Simulation summary

Calculations on Fe$_{2}$PtNi (R-3m) with PBEsol yield a speed of sound (longitudinal, polycrystalline) of 5.320 km/s, an aggregate shear-wave velocity V$_{S}$ of 2.796 km/s and a Θ$_{D}$ (elastic) of 402.9 K.

With GFN1-xTB (tight binding), we obtain for In5As3PSb (P1) a speed of sound (longitudinal, polycrystalline) of 3.614 km/s, an aggregate shear-wave velocity V$_{S}$ of 1.598 km/s and a Θ$_{D}$ (elastic) of 175.1 K.

Calculations on Al$_{3}$GaBP$_{5}$ (Cm) with MACE-MPA-0 (machine-learned potential) yield a speed of sound (longitudinal, polycrystalline) of 7.372 km/s, an aggregate shear-wave velocity V$_{S}$ of 4.005 km/s and a Θ$_{D}$ (elastic) of 499.4 K.

Calculations on ordered Zr$_{1.5}$Ti$_{0.5}$B (Cm) with PBEsol yield a speed of sound (longitudinal, polycrystalline) of 6.183 km/s, an aggregate shear-wave velocity V$_{S}$ of 3.504 km/s and a Θ$_{D}$ (elastic) of 465.6 K.

Calculations on ordered Ba$_{2.5}$Sr$_{1.5}$CaZn (Imm2) with PBEsol yield a speed of sound (longitudinal, polycrystalline) of 2.711 km/s, an aggregate shear-wave velocity V$_{S}$ of 1.595 km/s and a Θ$_{D}$ (elastic) of 148.6 K.